Computed values

1. O₂(ad) → 2 O(ad) on the dmbd-precovered Ru(101̄5) surface, 1.2 dmbd per nm², 1.69 nm² cell, dmbd: 2,3-dimethylbutadiene: harmonic transition-state theory on rev-vdW-DF2 (remark: this method missed its lab check on clean surfaces' barriers; any barrier to entering the layer is left out) log10(sr) at 300 °C, with sr the reactive sticking coefficient without blocking by the layer 0.0
2. the reaction O3* → O2* + O* on Rh(211) precovered with 7.5 O per nm², 1.07 nm² cell: harmonic transition-state theory on RPBE//rev-vdW-DF2 (remark: the layer rearranges into a higher form than its reference, and a lower one may exist; any barrier to entering the layer is left out; no saddle, as the path falls straight to the products) log10(sr) at 300 °C, with sr the reactive sticking coefficient without blocking by the layer 0.0
3. reaction Mo(CH2CHCH2)Cp(CO)2* → Mo(cyclo[CCHCHCHCH])(CH2CHCH2)(CO)2* + H* on Mo(321) precovered with 1.8 CH2CHCH2 per nm², 1.67 nm² surface supercell: harmonic transition-state theory on optB88-vdW//rev-vdW-DF2 (remark: the same calculation in rev-vdW-DF2 missed its lab check on clean surfaces' barriers; the layer rearranges into a higher form than its reference, and a lower one may exist; the search may have missed a lower arrangement of the layer; may be too fast, as any rise to the separated fragments isn't counted) log10(sr) at 300 °C, with sr the reactive sticking coefficient without blocking by the layer 0.0
4. dissociation of adsorbed Ir(CH₂CHCH₂)₃ into adsorbed Ir(CH₂CHCH₂)₂(CH₂CCH₂) and H on CO-precovered Ir(111) (5.6 CO per nm²), 1.61 nm² surface supercell: harmonic transition-state theory on RPBE//rev-vdW-DF2 (remark: the barrier may be too low, as DFT didn't follow the whole path; any barrier to entering the layer is left out; may be too fast, as any rise to the separated fragments isn't counted) log10(sr) at 300 °C, with sr the reactive sticking coefficient without blocking by the layer -18.5